DFT results

Compound, System, Theory, Remark, Result
F in place of one Co atom 3.8 Å below the Co/Si-terminated CoSi2(110) surface, F relaxes off the site, rev-vdW-DF2, -, perpendicular height of fluorine measured from the outermost atoms of the clean surface -2.65 Å; F off-centering distance 1.15 Å; nearest-neighbor F–Si distance 1.86 Å; AIM atomic charge q_F -0.98 e; maximum host-atom displacement 0.42 Å
subsurface F interstitial in Cu(111), "2.0 F atoms/nm², most stable site 2.15 to 4.3 Å deep", rev-vdW-DF2, -, perpendicular height of fluorine measured from the outermost atoms of the clean surface -3.24 Å; nearest-neighbor F–Cu distance 1.93 Å; AIM atomic charge q_F -0.73 e
F in place of one Si atom 0.3 Å below the Ni/Si-terminated NiSi(111) surface, "axes b < a < c, F relaxes off the site", rev-vdW-DF2, "metastable, as the impurity lies lower away from the site", perpendicular height of fluorine measured from the outermost atoms of the clean surface 0.59 Å; F off-centering distance 1.17 Å; nearest-neighbor F–Ni distance 1.94 Å; AIM atomic charge q_F -0.67 e; maximum host-atom displacement 0.18 Å
F in place of one Co atom 4.1 Å below the Al/Co-terminated CoAl(110) surface, F relaxes off the site, rev-vdW-DF2, -, perpendicular height of fluorine measured from the outermost atoms of the clean surface -4.21 Å; F off-centering distance 0.84 Å; nearest-neighbor F–Al distance 2.04 Å; nearest-neighbor F–Co distance 2.13 Å; AIM atomic charge q_F -1.03 e; maximum host-atom displacement 0.13 Å
single F-for-Al substitution in the surface plane of Al3Sc(111) with mixed Al/Sc termination, F relaxes off the site, rev-vdW-DF2, -, perpendicular height of fluorine measured from the outermost atoms of the clean surface 1.06 Å; F off-centering distance 2.37 Å; nearest-neighbor F–Al distance 1.83 Å; nearest-neighbor F–Sc distance 2.08 Å; AIM atomic charge q_F -0.89 e; maximum host-atom displacement 0.20 Å
F in place of one Rh atom 4.3 Å below the Rh(111) surface, -, rev-vdW-DF2, -, perpendicular height of fluorine measured from the outermost atoms of the clean surface -4.53 Å; F off-centering distance 0.58 Å; nearest-neighbor F–Rh distance 2.32 Å; AIM atomic charge q_F -0.65 e; maximum host-atom displacement 0.07 Å
transition state for diffusion of F into the Al-terminated γ-TiAl(110) surface, "indices of the four-atom cell, 1.5 F atoms/nm², between its most stable site up to 2.15 Å deep and that 2.15 to 5 Å deep", rev-vdW-DF2, -, perpendicular height of fluorine measured from the outermost atoms of the clean surface -3.52 Å; nearest-neighbor F–Al distance 1.80 Å; nearest-neighbor F–Ti distance 2.03 Å; AIM atomic charge q_F -1.00 e
"F_W in WSi2(112) (tetragonal, Si-terminated, site depth 5.1 Å)", F relaxes off the site, rev-vdW-DF2, -, perpendicular height of fluorine measured from the outermost atoms of the clean surface -5.62 Å; F off-centering distance 1.13 Å; nearest-neighbor F–Si distance 1.73 Å; AIM atomic charge q_F -0.95 e; maximum host-atom displacement 0.23 Å
F substituted for one Mo atom 2.3 Å beneath the Mo/Si-terminated tetragonal MoSi2(110) surface, F relaxes off the site, rev-vdW-DF2, -, perpendicular height of fluorine measured from the outermost atoms of the clean surface -2.27 Å; F off-centering distance 1.17 Å; nearest-neighbor F–Si distance 1.71 Å; AIM atomic charge q_F -0.93 e; maximum host-atom displacement 0.49 Å
F in-diffusion saddle point at the (111)-oriented Al surface, "2.0 F atoms/nm², between its most stable site on the surface and that up to 2.15 Å deep", rev-vdW-DF2, -, perpendicular height of fluorine measured from the outermost atoms of the clean surface -0.45 Å; nearest-neighbor F–Al distance 2.03 Å; AIM atomic charge q_F -1.16 e
F in place of one Si atom 5.4 Å below the Si-terminated C49-TiSi2(021) surface, axes a < c < b, rev-vdW-DF2, the real surface would probably be partly covered by its own adatoms, perpendicular height of fluorine measured from the outermost atoms of the clean surface -5.01 Å; F off-centering distance 0.60 Å; nearest-neighbor F–Ti distance 2.11 Å; nearest-neighbor F–Si distance 2.48 Å; AIM atomic charge q_F -0.82 e; maximum host-atom displacement 0.30 Å
single fluorine solute atom on a substitutional site 4.4 Å below the (110) surface of tungsten, F relaxes off the site, rev-vdW-DF2, -, perpendicular height of fluorine measured from the outermost atoms of the clean surface -3.83 Å; F off-centering distance 0.94 Å; nearest-neighbor F–W distance 2.26 Å; AIM atomic charge q_F -0.78 e; maximum host-atom displacement 0.08 Å